Calculated properties

## Co7V3 (space group C2/m, monoclinic)
EV93 results
density of states within about 0.2 eV of the Fermi energy: 0.952 states/eV per atom

## (110) AlAuNb surface (space group I4mm, tetragonal), 8.4 Å thick film
WC results
density of states within about 0.2 eV of the Fermi energy: 0.570 states/eV per atom

## (110) Al5Ni2Co2Ru surface (space group P4mm, tetragonal), 8.2 Å thick film
hybrid DFT (HSE06) results
density of states within about 0.2 eV of the Fermi energy: 0.344 states/eV per atom
spin polarization near the Fermi level: 10.42 %
largest local spin magnetic moment μ_spin: 1.545 Bohr magnetons

## (11-20) AgAuPt2Sc4 surface (space group R-3m, rhombohedral), 9.3 Å thick film
DFT-PBEsol results
density of states within about 0.2 eV of the Fermi energy: 0.864 states/eV per atom

## (10-10) IrLa2 surface (space group P-3m1, trigonal), 10.9 Å thick film
r²SCAN+SOC results
density of states within about 0.2 eV of the Fermi energy: 0.959 states/eV per atom

## (10-10) Mn3Zr3Ge2Si surface (space group P-62m, hexagonal), 11.3 Å thick film
HSEsol results
density of states within about 0.2 eV of the Fermi energy: 0.286 states/eV per atom
spin polarization near the Fermi level: -21.03 %
largest local spin magnetic moment μ_spin: 3.791 Bohr magnetons

## LaZnSi (space group I41md)
hybrid DFT (HSE06) results
density of states within about 0.2 eV of the Fermi energy: 0.526 states/eV per atom

## Pd3Pt4Ir (space group I4/mmm, tetragonal)
DFT (LDA) results
density of states within about 0.2 eV of the Fermi energy: 1.565 states/eV per atom

## La5AgIn4 (space group P4/mmm), (110) surface, 5.2 Å film
hybrid DFT (HSE06) results
density of states within about 0.2 eV of the Fermi energy: 0.777 states/eV per atom

## AgIrMoW, slab model of the (001) surface, around 10 Å in thickness, indices relative to the ordered structure's axes
DFT (r2SCAN) results
density of states within about 0.2 eV of the Fermi energy: 0.906 states/eV per atom

## Hf2Pd2Au, (001) film, about 10 Å thick (on the ordered crystal's own axes), with Cu for the outermost Au
DFT-PBEsol results
density of states within about 0.2 eV of the Fermi energy: 0.787 states/eV per atom

## Zr2Co2Al (space group Immm), (100) surface, 8.0 Å film
hybrid DFT (HSE06) results
density of states within about 0.2 eV of the Fermi energy: 0.581 states/eV per atom

## Co3Si (space group Cmcm)
DFT (r2SCAN) results
density of states within about 0.2 eV of the Fermi energy: 0.470 states/eV per atom
spin polarization near the Fermi level: -8.76 %
largest local spin magnetic moment μ_spin: 1.923 Bohr magnetons

## (110) Sn5Te6 surface (space group C2/m, monoclinic), 6.2 Å thick film
r²SCAN+D3(BJ)-ATM results
density of states within about 0.2 eV of the Fermi energy: 0.445 states/eV per atom

## (100) Bi2Rh2Sr surface (space group P21/m, monoclinic), 9.6 Å thick film
WC results
density of states within about 0.2 eV of the Fermi energy: 0.734 states/eV per atom

## VWFe2, (110) film, about 8 Å thick
DFT (r2SCAN) results
density of states within about 0.2 eV of the Fermi energy: 0.919 states/eV per atom

## BaZnSn2 (space group Cmcm)
DFT-PBEsol results
density of states within about 0.2 eV of the Fermi energy: 0.294 states/eV per atom

## BaPd2Ga (space group R-3m), (11-20) surface, 6.6 Å film
hybrid DFT (HSE06) results
density of states within about 0.2 eV of the Fermi energy: 0.391 states/eV per atom

## YbFe4Ge2 (space group P42/mnm), (100) surface, 3.5 Å film
DFT-PBEsol results
remark: doubtful: the average over energy may be far from the value at the Fermi level itself, and can even change the other way
density of states within about 0.2 eV of the Fermi energy: 1.299 states/eV per atom

## (110) Zn4Cu2Y3 surface (space group C2/m, monoclinic), 7.9 Å thick film
WC results
density of states within about 0.2 eV of the Fermi energy: 0.901 states/eV per atom

## AlNiPtMg (space group F-43m, cubic)
hybrid DFT (HSE06) results
density of states within about 0.2 eV of the Fermi energy: 0.369 states/eV per atom
average electron speed at the Fermi level: 8.733 10⁵ m/s

## (100) Sn2Au3Sr surface (space group C2/m, monoclinic), 8.3 Å thick film
DFT (r2SCAN) results
remark: doubtful
density of states within about 0.2 eV of the Fermi energy: 0.248 states/eV per atom

## (10-11) Yb5Si3 surface (space group P63/mcm, hexagonal), 11.9 Å thick film
MS-PBEl results
density of states within about 0.2 eV of the Fermi energy: 0.596 states/eV per atom

## (100) NiPt8 surface (space group I4/mmm, tetragonal), 4.1 Å thick film
DFT-PBEsol results
remark: doubtful
density of states within about 0.2 eV of the Fermi energy: 2.017 states/eV per atom
spin polarization near the Fermi level: -36.93 %